Y2V4Si3C3 [C2/c] by r²SCAN -> Y 4d partial density of states at the Fermi level per eV per Y atom 0.44, V 3d partial density of states at the Fermi level per eV per V atom 1.27, Si 3p partial density of states at the Fermi level per eV per Si atom 0.13, C 2p partial density of states at the Fermi level per eV per C atom 0.068
BaMn2Ru4O11 [C2/c] by r2SCAN+U -> Ba 5d partial density of states at the Fermi level per eV per Ba atom 0.023, Mn 3d partial density of states at the Fermi level per eV per Mn atom 0.18, Ru 4d partial density of states at the Fermi level per eV per Ru atom 0.85, O 2p partial density of states at the Fermi level per eV per O atom 0.12
LaYB12 [Fm-3m] by r²SCAN -> La 5d partial density of states at the Fermi level per eV per La atom 0.29, La 4f partial density of states at the Fermi level per eV per La atom 0.17, Y 4d partial density of states at the Fermi level per eV per Y atom 0.39, B 2p partial density of states at the Fermi level per eV per B atom 0.064
ScIrGe [P-62m] by r²SCAN -> Sc 3d partial density of states at the Fermi level per eV per Sc atom 0.33, Ir 5d partial density of states at the Fermi level per eV per Ir atom 0.29, Ge 4s partial density of states at the Fermi level per eV per Ge atom 0.011, Ge 4p partial density of states at the Fermi level per eV per Ge atom 0.16
Zr4GaAl [P4/mcc] by r²SCAN -> Zr 4d partial density of states at the Fermi level per eV per Zr atom 0.98, Ga 4s partial density of states at the Fermi level per eV per Ga atom 0.021, Ga 4p partial density of states at the Fermi level per eV per Ga atom 0.32, Al 3p partial density of states at the Fermi level per eV per Al atom 0.39
Cu7Zn2Al2 [Imm2] by r²SCAN -> Cu 3d partial density of states at the Fermi level per eV per Cu atom 0.087, Zn 3d partial density of states at the Fermi level per eV per Zn atom 0.009, Al 3p partial density of states at the Fermi level per eV per Al atom 0.48
Sc2SiSe [P4/mmm] by r²SCAN -> Sc 3d partial density of states at the Fermi level per eV per Sc atom 0.28, Si 3p partial density of states at the Fermi level per eV per Si atom 0.25, Se 4p partial density of states at the Fermi level per eV per Se atom 0.029
Ni2CuSb [I4/mmm] by r²SCAN -> Ni 3d partial density of states at the Fermi level per eV per Ni atom 0.54, Cu 3d partial density of states at the Fermi level per eV per Cu atom 0.12, Sb 5s partial density of states at the Fermi level per eV per Sb atom 0.058, Sb 5p partial density of states at the Fermi level per eV per Sb atom 0.37
C15 MgZn2 [Fd-3m] by r²SCAN -> Zn 3d partial density of states at the Fermi level per eV per Zn atom 0.005
La3FeAl3Ge2 [P-62m] by r²SCAN -> La 5d partial density of states at the Fermi level per eV per La atom 0.22, La 4f partial density of states at the Fermi level per eV per La atom 0.018, Fe 3d partial density of states at the Fermi level per eV per Fe atom 0.62, Al 3p partial density of states at the Fermi level per eV per Al atom 0.041, Ge 4s partial density of states at the Fermi level per eV per Ge atom 0.001, Ge 4p partial density of states at the Fermi level per eV per Ge atom 0.024
Co2NiCuN [P4/mmm] by r²SCAN -> Co 3d partial density of states at the Fermi level per eV per Co atom 0.94, Ni 3d partial density of states at the Fermi level per eV per Ni atom 0.70, Cu 3d partial density of states at the Fermi level per eV per Cu atom 0.15, N 2p partial density of states at the Fermi level per eV per N atom 0.16
ScMgZr6 [Amm2] by r²SCAN -> Sc 3d partial density of states at the Fermi level per eV per Sc atom 0.90, Zr 4d partial density of states at the Fermi level per eV per Zr atom 0.88
Ca3Ni6IrB2 [R-3m] by r²SCAN -> Ca 3d partial density of states at the Fermi level per eV per Ca atom 0.22, Ni 3d partial density of states at the Fermi level per eV per Ni atom 0.53, Ir 5d partial density of states at the Fermi level per eV per Ir atom 0.79, B 2p partial density of states at the Fermi level per eV per B atom 0.28
BaSrCuTe3 [Cmcm] by r2SCAN+rVV10 -> Ba 5d partial density of states at the Fermi level per eV per Ba atom 0.10, Sr 4d partial density of states at the Fermi level per eV per Sr atom 0.13, Cu 3d partial density of states at the Fermi level per eV per Cu atom 0.49, Te 5s partial density of states at the Fermi level per eV per Te atom 0.007, Te 5p partial density of states at the Fermi level per eV per Te atom 0.75
CaZrIr4 [F-43m] by r²SCAN -> Ca 3d partial density of states at the Fermi level per eV per Ca atom 0.068, Zr 4d partial density of states at the Fermi level per eV per Zr atom 0.31, Ir 5d partial density of states at the Fermi level per eV per Ir atom 0.52
Rb2CdUTe4 [P2/m] by r2SCAN+rVV10 -> Cd 4d partial density of states at the Fermi level per eV per Cd atom 0.002, U 6d partial density of states at the Fermi level per eV per U atom 0.054, U 5f partial density of states at the Fermi level per eV per U atom 1.58, Te 5s partial density of states at the Fermi level per eV per Te atom 0.004, Te 5p partial density of states at the Fermi level per eV per Te atom 0.13
IrPtZn5 [P4/mmm] by r²SCAN -> Ir 5d partial density of states at the Fermi level per eV per Ir atom 0.40, Pt 5d partial density of states at the Fermi level per eV per Pt atom 0.16, Zn 3d partial density of states at the Fermi level per eV per Zn atom 0.010
HfTi4Sn [P6/mmm] by r²SCAN -> Hf 5d partial density of states at the Fermi level per eV per Hf atom 0.29, Ti 3d partial density of states at the Fermi level per eV per Ti atom 0.39, Sn 5s partial density of states at the Fermi level per eV per Sn atom 0.001, Sn 5p partial density of states at the Fermi level per eV per Sn atom 0.055
Ca2IrB10 [Pbam] by r²SCAN -> Ca 3d partial density of states at the Fermi level per eV per Ca atom 0.085, Ir 5d partial density of states at the Fermi level per eV per Ir atom 0.36, B 2p partial density of states at the Fermi level per eV per B atom 0.15
BaPd2Al [Pmmn] by r²SCAN -> Ba 5d partial density of states at the Fermi level per eV per Ba atom 0.29, Pd 4d partial density of states at the Fermi level per eV per Pd atom 0.11, Al 3p partial density of states at the Fermi level per eV per Al atom 0.51
ScPd6Sb2 [C2/m] by r²SCAN -> Sc 3d partial density of states at the Fermi level per eV per Sc atom 0.45, Pd 4d partial density of states at the Fermi level per eV per Pd atom 0.28, Sb 5s partial density of states at the Fermi level per eV per Sb atom 0.085, Sb 5p partial density of states at the Fermi level per eV per Sb atom 0.45
PdHg [P2_13] by r²SCAN -> Pd 4d partial density of states at the Fermi level per eV per Pd atom 0.26, Hg 5d partial density of states at the Fermi level per eV per Hg atom 0.019
orthorhombic MnCoSi [Pnma] by r²SCAN -> Mn 3d partial density of states at the Fermi level per eV per Mn atom 0.22, Co 3d partial density of states at the Fermi level per eV per Co atom 0.24, Si 3p partial density of states at the Fermi level per eV per Si atom 0.12
Tl3PaSb3S8 [R-3m] by r2SCAN+rVV10 -> Tl 6s partial density of states at the Fermi level per eV per Tl atom 0.001, Tl 6p partial density of states at the Fermi level per eV per Tl atom 0.014, Pa 6d partial density of states at the Fermi level per eV per Pa atom 0.001, Pa 5f partial density of states at the Fermi level per eV per Pa atom 0.99, Sb 5s partial density of states at the Fermi level per eV per Sb atom 0.00, Sb 5p partial density of states at the Fermi level per eV per Sb atom 0.010